Computed values

At the LAK on r2SCAN geometries level, an O atom (bonded to 1 In and 2 Ga; 3.13 Å from the defect) at an O vacancy holding one H (charge +1; as H on metal; the missing O was bonded to 2 In and 1 Ga; nearest metals Ga at 1.7 Å, In at 2.1 Å, In at 2.8 Å, Ga at 3.1 Å and Ga at 3.2 Å) in amorphous In-Ga oxide (In:Ga = 1:1) (remark: such values missed their lab check; a learned potential made the glass) shows a ¹⁷O quadrupolar coupling constant C_Q of 4.07 MHz.
At the LAK on r2SCAN geometries level, an O atom (bonded to 2 In, 1 Ga and 1 Zn; 2.96 Å from the defect) at interstitial H (charge -1; as a hydroxyl; nearest metals Ga at 2.4 Å, Ga at 2.5 Å, Zn at 2.8 Å, Ga at 2.9 Å and Ga at 3.1 Å) in InGaZnO4 in the amorphous phase (remark: such values missed their lab check; a learned potential made the glass; metals trap two of the electrons, and in HSE06 such forms are almost never as stable as charge +1) shows a ¹⁷O quadrupolar coupling constant C_Q of -3.16 MHz.
At the HSE06 on r2SCAN geometries level, an O atom (bonded to 3 Ga at 1.84 to 1.91 Å) in Ga2O3 in the amorphous phase (defect-free, quenched sample 4) (remark: such values missed their lab check; a learned potential made the glass) shows a ¹⁷O quadrupolar coupling constant C_Q of 7.33 MHz.
According to HSE06 on r2SCAN geometries, an O atom (bonded to 2 In and 1 Zn; 3.27 Å from the defect) at interstitial H (charge +1; as a hydroxyl; nearest metals In at 2.5 Å, In at 2.7 Å, In at 2.7 Å, Zn at 2.8 Å and Zn at 3.0 Å) in In-Ga-Zn oxide (amorphous, 5:1:6 metal atomic ratio) (remark: such values missed their lab check; a learned potential made the glass) has a ¹⁷O quadrupolar coupling constant C_Q of 2.83 MHz.